{"compound": "MgCd2ZnO4", "space_group": "P3m1", "system": "+2.4% biaxial strain in the (10-10) plane", "method": "SevenNet-l3i5 (machine-learned potential)", "strain energy [meV atom⁻¹]": 7.539, "half-trace of the in-plane stress tensor (compression negative) [GPa]": 3.434}
{"compound": "rhombohedral FeScBi2O6", "space_group": "R3, #146", "system": "(11-20) plane strained biaxially by +3%", "method": "PET-OMat-S (machine-learned potential)", "strain energy [meV atom⁻¹]": 11.10, "half-trace of the in-plane stress tensor (compression negative) [GPa]": 4.218}
{"compound": "rhombohedral InAuO2", "space_group": "R-3m, #166", "system": "-2% strain applied along the [11-20] axis", "method": "r2SCAN", "strain energy [meV atom⁻¹]": 2.710, "applied uniaxial stress (σ > 0 for tension) [GPa]": -2.804}
{"compound": "Cd6SeSTe4", "space_group": "P3", "system": "-1.2% uniaxial strain along [1-100]", "method": "Stillinger-Weber (force field)", "strain energy [meV atom⁻¹]": 0.877, "applied uniaxial stress (σ > 0 for tension) [GPa]": -0.746}
{"compound": "monoclinic AlGa2Sb3", "space_group": "Pm, #6", "system": "uniaxial strain ∥ [001]: +2%, transverse dimensions constant", "method": "PBEsol", "strain energy [meV atom⁻¹]": 3.349, "applied uniaxial stress (σ > 0 for tension) [GPa]": 1.960}
{"compound": "WMoS3Se", "space_group": "P3m1", "system": "-0.8% biaxial strain in the (0001) plane", "method": "rev-vdW-DF2", "strain energy [meV atom⁻¹]": 2.019, "half-trace of the in-plane stress tensor (compression negative) [GPa]": -2.229}
{"compound": "orthorhombic Ti3HfSi8", "space_group": "Amm2, #38", "system": "[100], [010] shear strain component = +6.75%", "method": "PET-OMAD-S (machine-learned potential)", "strain energy [meV atom⁻¹]": 25.63, "shear stress [GPa]": 8.501}
{"compound": "rhombohedral ZnMgGe2O6", "space_group": "R3, #146", "system": "+1.2% strain applied along the [11-20] axis", "method": "rigid-ion Morse (force field)", "strain energy [meV atom⁻¹]": 1.352, "applied uniaxial stress (σ > 0 for tension) [GPa]": 3.629}